According to rev-vdW-DF2, F adsorbed on the Al/Rh-terminated (110) surface of RhAl with 7.9 preadsorbed C atoms per nm² (1.01 nm² surface supercell) (remark: this method missed its lab check on clean surfaces; the surface itself rearranges; the layer rearranges into a higher form than its reference, and a lower one may exist; an adsorbed state may be short-lived; the layer has a lower arrangement that the search missed; may include a further rebuilding of the surface; the layer is metastable) has an adsorption energy (negative if bound) of -6.01 eV and a change in adsorption energy from the clean surface (positive if weaker) of -1.29 eV.

According to ωB97M-V//r2SCAN+rVV10, CO adsorbed on GaN(10-10), with one F on each top Ga and one H on each top N (coverage 1.01 per nm², intact) (remark: not checked against measurements) has an adsorption energy (negative if bound) of -0.29 eV.

At the rev-vdW-DF2//r2SCAN+rVV10 level, acetic acid adsorbed on fluorinated anatase TiO2(001), with 4.7 terminal F per nm² (undissociated, 0.78 molecules/nm²) (remark: not checked against measurements; the real surface's reconstruction is left out) shows an adsorption energy (negative if bound) of -1.18 eV.

At the HSE06-D3//r2SCAN+rVV10 level, Ta(NMe2)5 adsorbed on amorphous HfO2 with 6.7 F per nm² (coverage 0.84 per nm², intact) (remark: not checked against measurements; one small patch, and a learned potential made the glass; the surface is metastable, as it has a lower form; a bond of the surface opens) shows an adsorption energy (negative if bound) of -1.94 eV.

According to optB88-vdW//rev-vdW-DF2, adsorbed cyclo[CH(SiCl₃)CHCHCHCH] on TiSi₂(131) in the C54 structure with Si/Ti termination (lattice axes ordered a < b < c) (remark: the same calculation in rev-vdW-DF2 missed its lab check; some starts fell apart, so it may be short-lived) has an adsorption energy (negative if bound) of -1.90 eV and a formation energy (against HCl(g), SiH4(g), CH4(g) and H2(g)) of 1.42 eV.

According to rev-vdW-DF2, Ru(Me-amd)2(CO)2 adsorbed on Ru(0001) precovered with 3.8 NH per nm² (1.59 nm² cell, Me-amd: N,N'-dimethylacetamidinate) (remark: this method missed its lab check on clean surfaces) has an adsorption energy (negative if bound) of -3.71 eV and a change in adsorption energy from the clean surface (positive if weaker) of 1.01 eV.

According to r2SCAN+rVV10//rev-vdW-DF2, Co(iPr-dad)2 adsorbed on Co/Si-terminated CoSi(100) precovered with 0.6 iPr-dad per nm² (1.56 nm² cell, iPr-dad: 1,4-diisopropyl-1,4-diazabutadiene) (remark: the same calculation in rev-vdW-DF2 missed its lab check on clean surfaces; the energy of spin polarization is rev-vdW-DF2's; the slab's lower magnetic state isn't used) has an adsorption energy (negative if bound) of -1.44 eV and a change in adsorption energy from the clean surface (positive if weaker) of 0.68 eV.

At the RPBE-D3//r2SCAN+rVV10 level, SiH2(NEt2)2 adsorbed on a free monolayer of h-BN (undissociated, 0.74 molecules/nm²) (remark: not checked against measurements) shows an adsorption energy (negative if bound) of -0.62 eV.

According to r2SCAN+rVV10//rev-vdW-DF2, RhH(PF3)4 adsorbed on Rh(111) precovered with 7.6 H per nm² (1.57 nm² cell) (remark: the same calculation in rev-vdW-DF2 missed its lab check on clean surfaces; the slab's lower magnetic state isn't used) has an adsorption energy (negative if bound) of -2.52 eV.

At the optB88-vdW//rev-vdW-DF2 level, Mo(CH₂CHCHCH₂)₃ adsorbed on the Mo(110) surface precovered with 11.4 × 10^14 O atoms/cm² (1.75 nm² surface supercell) (remark: the same calculation in rev-vdW-DF2 missed its lab check on clean surfaces; the layer has a lower arrangement that the search missed) shows an adsorption energy (negative if bound) of -2.07 eV.

At the r2SCAN+rVV10 level, SiH2(NEt2)2 adsorbed on a free monolayer of WSe2 (undissociated, 0.66 molecules/nm²) (remark: not checked against measurements) shows an adsorption energy (negative if bound) of -0.67 eV.

According to ωB97M-V//r2SCAN+rVV10, acetic acid adsorbed on bare monoclinic ZrO2(001) (undissociated, 0.93 molecules/nm²) (remark: the surface is metastable, as it has a lower form; a bond of the surface opens) has an adsorption energy (negative if bound) of -2.90 eV.

At the r2SCAN+rVV10//rev-vdW-DF2 level, Ni(iPr-amd)2 adsorbed on Ni/Si-terminated NiSi(111) precovered with 1.3 N(CH3)2 per nm² (1.54 nm² cell, iPr-amd: N,N'-diisopropylacetamidinate) (remark: the same calculation in rev-vdW-DF2 missed its lab check on clean surfaces; the layer rearranges into a higher form than its reference, and a lower one may exist) shows an adsorption energy (negative if bound) of -3.19 eV and a change in adsorption energy from the clean surface (positive if weaker) of 0.69 eV.

According to optB88-vdW//rev-vdW-DF2, SiH₃N(CH₃)₂ adsorbed on the CH₃O-precovered Si-terminated TaSi₂(10-12) surface (7.9 CH₃O/nm²) (1.53 nm² surface supercell) (remark: the same calculation in rev-vdW-DF2 missed its lab check on clean surfaces; the surface itself rearranges; the layer rearranges into a lower form than its reference; an adsorbed state may be short-lived; it may split as it lands; the layer has a lower arrangement that the search missed; the search may have missed a lower arrangement of the layer; may include a further rebuilding of the surface) has an adsorption energy (negative if bound) of -0.48 eV.

According to r2SCAN+rVV10//rev-vdW-DF2, NO adsorbed on Ir(111) precovered with 2.9 PF3 per nm² (1.03 nm² cell) (remark: the same calculation in rev-vdW-DF2 missed its lab check on clean surfaces) has an adsorption energy (negative if bound) of -2.22 eV and a change in adsorption energy from the clean surface (positive if weaker) of 0.05 eV.

According to r2SCAN+rVV10//rev-vdW-DF2, Al(C₂H₅)₂Cl on the Al/Ru-terminated (110) surface of RuAl (remark: the same calculation in rev-vdW-DF2 missed its lab check; some starts fell apart, so it may be short-lived; the slab's lower magnetic state isn't used) has an adsorption energy (negative if bound) of -2.72 eV and a formation energy (against Al(s), CH4(g), HCl(g) and H2(g)) of -0.71 eV.